ZrNbSi (Pnma) was studied in DFT (r2SCAN), where its E_f equals -0.81 eV/atom.
Within DFT (r2SCAN), SrYO(BO3) (Pnma) is found to have an average volume per atom of 13.7 Å³/atom.
CuIrO2 (C2/m) was studied in DFT (r2SCAN), where its density equals 10.87 g/cm^3, its decomposition energy (negative if stable) equals 92 meV/atom, its E_coh per atom equals 4.82 eV/atom and its N(EF) equals 0.41 per eV per atom.
Within r2SCAN+rVV10, Sc3Se5 (C2/m) is found to have a density of 4.58 g/cm^3 and an E_coh per atom of 5.09 eV/atom.
Within DFT (r2SCAN), ZrSi6 (Pmma) is found to have a density of 3.44 g/cm^3, a decomposition energy (negative if stable) of 226 meV/atom, an E_coh per atom of 4.87 eV/atom and a N(EF) of 0.30 per eV per atom.
Within r2SCAN+rVV10, Ni3Ga2Sb4 (P21/c) is found to have an E_f of -0.15 eV/atom.
Within r2SCAN+U+rVV10, Ti2SnO4 (P-4) (remark: the magnetic order is undecided) is found to have a max. atomic moment of 0.63 μ_B, a magnetisation μ0M of 0.02 T, a magnitude of the spin polarisation of the Fermi-level density of states of 12 % and a FM stabilisation energy against the most favourable competing order of -4 meV per magnetic atom.
The (20-21) surface of WRe2C2 (P63/mmc) was studied in DFT (r2SCAN), where its specific surface energy equals 3.76 J/m^2.
Within DFT (r2SCAN), Mg3RuO5 (Pmmm) is found to have a computed bandgap energy of 0.00 eV.
The (01-11) surface of CaMgMnP2 (P3m1) was studied in DFT (r2SCAN), where its specific surface energy equals 0.68 J/m^2.
Nb2Se5 (P21/m) was studied in r2SCAN+rVV10, where its net magnetization equals 0.00 Bohr magnetons per atom.
Within DFT (r2SCAN), Ta2Co3Ni (R-3m) is found to have an E_f of -0.14 eV/atom.
KClF4 (I4/mcm) was studied in DFT (r2SCAN), where its elastic shear modulus equals 8 GPa and its Young modulus equals 22 GPa.
Within r2SCAN+rVV10, LiMnSb (P4/nmm) is found to have an elastic shear modulus of 24 GPa and a Young modulus of 58 GPa.
A (100)-oriented surface of Mn5Co2Al (P4/nmm) was studied in DFT (r2SCAN), where its electron work function equals 4.47 eV.
Within r2SCAN+rVV10, YAlAs2 (I41/amd) is found to have a net magnetization of 0.00 Bohr magnetons per atom.